Calculated properties

NiAgAs2 (P-3m1)
functional: DFT (r2SCAN)
interband ε_2 at 3 eV: 11
interband ε_2 at 5 eV: 7.2

Ni8ZnGe2 (C2/m)
functional: DFT (r2SCAN)
interband ε_2 at 3 eV: 9.3
interband ε_2 at 5 eV: 8.5

MgHf2Ag (P4mm)
functional: DFT (r2SCAN)
interband ε_2 at 3 eV: 13
interband ε_2 at 5 eV: 5.6

LaCoC (P21/c)
functional: DFT (r2SCAN)
interband ε_2 at 0.5 eV: 33
interband ε_2 at 0.75 eV: 26
interband ε_2 at 1 eV: 26
interband ε_2 at 1.25 eV: 24
interband ε_2 at 1.5 eV: 28
interband ε_2 at 2 eV: 24

Ba2Pt4Sn3Bi (P-4m2)
functional: DFT (r2SCAN)
interband ε_2 at 3 eV: 7.2
interband ε_2 at 5 eV: 7.4

Ba2PdAg (Fm-3m)
functional: DFT (r2SCAN)
interband ε_2 at 3 eV: 10
interband ε_2 at 5 eV: 4.8

YCu4Al8Si (I4/mmm)
functional: DFT (r2SCAN)
interband ε_2 at 0.5 eV: 71
interband ε_2 at 0.75 eV: 45
interband ε_2 at 1 eV: 32
interband ε_2 at 1.25 eV: 19
interband ε_2 at 1.5 eV: 15
interband ε_2 at 2 eV: 16

Y2MgPd5Zn2 (P4/mbm)
functional: DFT (r2SCAN)
interband ε_2 at 3 eV: 8.4
interband ε_2 at 5 eV: 6.8

WMoCr4 (F-43m)
functional: DFT (r2SCAN)
interband ε_2 at 0.5 eV: 95
interband ε_2 at 0.75 eV: 52
interband ε_2 at 1 eV: 40
interband ε_2 at 1.25 eV: 40
interband ε_2 at 1.5 eV: 41
interband ε_2 at 2 eV: 42

Ta2MnFe3 (R-3m)
functional: DFT (r2SCAN)
interband ε_2 at 3 eV: 17
interband ε_2 at 5 eV: 10

Y2PtCu3Ge4 (P-4m2)
functional: DFT (r2SCAN)
interband ε_2 at 0.5 eV: 62
interband ε_2 at 0.75 eV: 49
interband ε_2 at 1 eV: 31
interband ε_2 at 1.25 eV: 24
interband ε_2 at 1.5 eV: 20
interband ε_2 at 2 eV: 16

LaW2B6 (Immm)
functional: DFT (r2SCAN)
interband ε_2 at 3 eV: 12
interband ε_2 at 5 eV: 12

BaSn2Bi3 (Pmmn)
functional: r²SCAN+rVV10
interband ε_2 at 0.5 eV: 37
interband ε_2 at 0.75 eV: 39
interband ε_2 at 1 eV: 34
interband ε_2 at 1.25 eV: 32
interband ε_2 at 1.5 eV: 28
interband ε_2 at 2 eV: 21

TaCoGa (P-6m2)
functional: DFT (r2SCAN)
interband ε_2 at 3 eV: 19
interband ε_2 at 5 eV: 12

Sr2PtAu3Al4 (P-4m2)
functional: DFT (r2SCAN)
interband ε_2 at 3 eV: 6.1
interband ε_2 at 5 eV: 5.3

La4CuZn3 (P4/mmm)
functional: DFT (r2SCAN)
interband ε_2 at 0.5 eV: 50
interband ε_2 at 0.75 eV: 31
interband ε_2 at 1 eV: 26
interband ε_2 at 1.25 eV: 29
interband ε_2 at 1.5 eV: 26
interband ε_2 at 2 eV: 20

ZrCo2Al5 (I4/mmm)
functional: DFT (r2SCAN)
interband ε_2 at 3 eV: 14
interband ε_2 at 5 eV: 12

BaCaAgZn (F-43m)
functional: DFT (r2SCAN)
interband ε_2 at 0.5 eV: 66
interband ε_2 at 0.75 eV: 45
interband ε_2 at 1 eV: 18
interband ε_2 at 1.25 eV: 9.6
interband ε_2 at 1.5 eV: 7.5
interband ε_2 at 2 eV: 7.7

Hf2NiPd3 (P4mm)
functional: DFT (r2SCAN)
interband ε_2 at 0.5 eV: 35
interband ε_2 at 0.75 eV: 29
interband ε_2 at 1 eV: 22
interband ε_2 at 1.25 eV: 14
interband ε_2 at 1.5 eV: 11
interband ε_2 at 2 eV: 10

Ta4BC2 (Cmcm)
functional: DFT (r2SCAN)
interband ε_2 at 3 eV: 14
interband ε_2 at 5 eV: 12

Y5Rh2Pt2 (Cmce)
functional: DFT (r2SCAN)
interband ε_2 at 0.5 eV: 74
interband ε_2 at 0.75 eV: 48
interband ε_2 at 1 eV: 41
interband ε_2 at 1.25 eV: 32
interband ε_2 at 1.5 eV: 29
interband ε_2 at 2 eV: 17

Ca2RhP (Amm2)
functional: DFT (r2SCAN)
interband ε_2 at 3 eV: 10
interband ε_2 at 5 eV: 4.7

HfPdAs2 (P4/nmm)
functional: DFT (r2SCAN)
interband ε_2 at 3 eV: 17
interband ε_2 at 5 eV: 8.0

Mn2Ge (I4/mmm)
functional: DFT (r2SCAN)
interband ε_2 at 0.5 eV: 46
interband ε_2 at 0.75 eV: 45
interband ε_2 at 1 eV: 39
interband ε_2 at 1.25 eV: 31
interband ε_2 at 1.5 eV: 28
interband ε_2 at 2 eV: 22

θ-dinickel silicide (P63/mmc)
functional: DFT (r2SCAN)
interband ε_2 at 0.5 eV: 28
interband ε_2 at 0.75 eV: 17
interband ε_2 at 1 eV: 15
interband ε_2 at 1.25 eV: 20
interband ε_2 at 1.5 eV: 18
interband ε_2 at 2 eV: 14

Ni9RuAl2 (P4/mmm)
functional: DFT (r2SCAN)
interband ε_2 at 3 eV: 12
interband ε_2 at 5 eV: 6.0

Ti2RhSn (P4/mmm)
functional: DFT (r2SCAN)
interband ε_2 at 0.5 eV: 77
interband ε_2 at 0.75 eV: 56
interband ε_2 at 1 eV: 39
interband ε_2 at 1.25 eV: 28
interband ε_2 at 1.5 eV: 25
interband ε_2 at 2 eV: 19

Sr2RuNbO6 (I4/m)
functional: DFT (r2SCAN)
interband ε_2 at 0.5 eV: 0.54
interband ε_2 at 0.75 eV: 0.14
interband ε_2 at 1 eV: 0.05
interband ε_2 at 1.25 eV: 0.02
interband ε_2 at 1.5 eV: 0.01
interband ε_2 at 2 eV: 2.0

Hf2MoPt (Fm-3m)
functional: DFT (r2SCAN)
interband ε_2 at 3 eV: 18
interband ε_2 at 5 eV: 11

Zn4Al (I4/m)
functional: DFT (r2SCAN)
interband ε_2 at 3 eV: 14
interband ε_2 at 5 eV: 1.5

Sc2Pd6Pt (Fmmm)
functional: DFT (r2SCAN)
interband ε_2 at 0.5 eV: 43
interband ε_2 at 0.75 eV: 36
interband ε_2 at 1 eV: 22
interband ε_2 at 1.25 eV: 18
interband ε_2 at 1.5 eV: 24
interband ε_2 at 2 eV: 24

Ti2VAl (Cmcm)
functional: DFT (r2SCAN)
interband ε_2 at 3 eV: 20
interband ε_2 at 5 eV: 7.5